We ran DFT-PBEsol on the (0 1 0) W5Ag surface (Cmmm) (13.9-Å-thick slab) and found that its surface formation energy is 4.33 J/m^2. When a (10-10) film of PdAuSb2 (about 15 Å thick, with Bi for the outermost Sb) is calculated with hybrid DFT (HSE06), the calculated bandgap is 0.00 eV. When the (0 1 0) dilithium oxide surface (Pnma) (7.7-Å-thick slab) is calculated with PBEsol+D3, the IP is 3.98 eV. When Ca4GeTe2S3 (C2) is calculated with DFT (r2SCAN), the enthalpy of formation is -1.73 eV atom⁻¹. We ran DFT-PBEsol on the neutral copper interstitial (Cu_i) in Ni5O8 (R-3m) (26-site supercell) (remark: doubtful: a reported test of magnetic order or of stability may not show what is said of it) and found that its total spin moment ms of the cell is 0.613 μB. We ran MS2 on Ta substituting for V (site 1 of 2) in HfV2MoO6 (R3) (1 in 8) (remark: doubtful) and found that its total spin moment ms of the cell is 8 μB and its max. atomic spin moment ms is 2.320 μB. When the (1 1 0) Ba2Ca3Ag2 surface (C2/m) (8.4-Å-thick slab) is calculated with HSE12s (remark: doubtful: it includes the strain energy of another functional's geometry), the surface formation energy is 0.46 J/m^2. When Zr substituting for Lu in LuCo3B2 (P6/mmm) (1 in 6) is calculated with r²SCAN+SOC, the near-Fermi-level density of states (DOS, window half-width ≈ 0.4 eV) is 0.527 states/eV per atom.